{"formula": "chalcopyrite AlCuTe2", "xc": "Meep, on r2SCAN+rVV10 with the gap of HSE06", "WGP extinction ratio at 193 nm [dB]": 24.8, "wire-grid transmittance T at λ = 193 nm [%]": 34}
{"formula": "BeCu3Mg2", "sg": "P6_3/mmc", "xc": "r2SCAN", "net spin moment [μB/atom]": 0.00}